Calculated properties

DFT (r2SCAN) run on LaYO2 (lanthanum yttrium oxide) in #166, at 1.5 gigapascals (remark: without LO-TO splitting) finished: maximum zone-center phonon frequency (no LO-TO splitting) = 576 cm-1
rVV10 run on Au2SiTe3 in #36 (remark: without LO-TO splitting) finished: maximum zone-center phonon frequency (no LO-TO splitting) = 346 cm-1